r2SCAN+rVV10 predicts that MoCl₅ on a fluorinated rutile SnO₂(110) slab with 4.7 terminal and 4.7 bridging F per square nanometre (coverage 0.78 per nm², intact) (remark: the gap nearly closes, so it's sensitive to the cell and method) has a nonlocal correlation contribution to the adsorption energy (dispersion) of -0.47 eV, an adsorption ΔZPE of 0.03 eV and a maximum harmonic frequency of the adsorbate of 428 cm-1. HSE06 ΔSCF on r2SCAN+rVV10 geometries predicts that a surface In atom (bonded to 5 O, and to Cl of the adsorbate; 1.3 Å below the adsorbate-free surface's top heavy atom) beside reacted HCl (split into Cl (on In) and H (on O)) on hydroxyl-terminated bixbyite In₂O₃(111) with 3.4 bridging OH groups per square nanometer (coverage 0.56 per nm²) (remark: its lab check passed, but had no case like this; other products may be lower) has an In 3d5/2 core-level shift with respect to the substrate line of 0.57 eV.